First-principles data

crystal; space group; case; theory; remark; result
trigonal MgSnI4; P-3m1; -; DD-r²SCANH with spin-orbit coupling; -; excess of the least direct gap over the band gap by DD-r2SCANH 0.09 eV
hexagonal GdHS; P-6m2; -; DFT-r2SCAN; -; "density 6.71 g/cm³; energy above competing phases -86 meV/atom; cohesive energy 4.84 eV/atom"
SrY4Si3O13; P1; (010) surface; DFT-r2SCAN; may be polar; surface energy 1.85 J/m2
monoclinic ZnNi12O6(OH)10F4; C2/m; -; r²SCAN+U; -; magnetisation 0.00 T
trigonal ScZrBe2Si2; P-3m1; -; DFT-r2SCAN; -; "density 3.95 g/cm³; energy above competing phases 6 meV/atom; cohesive energy 5.14 eV/atom; states at Fermi level 0.30 per eV per atom"
CaScNiGa3; I-4m2; -; DFT-r2SCAN; -; energy of formation -0.53 eV/atom
CuNi40IrTe32; Pm; (001) surface; DFT-r2SCAN; -; "adsorption energy of H by r2SCAN -0.44 eV; adsorption energy of S by r2SCAN 0.35 eV; adsorption energy of H less that of S by r2SCAN -0.79 eV"
(001)-oriented tetragonal In2P3N7 surface; P-421m; -; DFT-r2SCAN; -; surface energy 1.67 J/m2
cuprostibite (dicopper antimonide); -; (001) surface, sites: 1; RPA, on RPBE's structures; -; "adsorption energy of H in the RPA 0.56 eV; adsorption energy of CO in the RPA -0.41 eV; adsorption energy of H less that of CO in the RPA 0.97 eV"
monoclinic Rb2In6WMo23Se10S14; Pm; -; r²SCAN+rVV10; -; computed band gap 0.00 eV
monoclinic Cs2TeCl2F4; C2/c; -; DFT-HSE06; -; "computed least direct gap 4.52 eV; computed band gap with spin-orbit coupling 4.41 eV"
TaB; Cmcm; (041) surface; DFT-PBEsol; -; surface energy 3.86 J/m2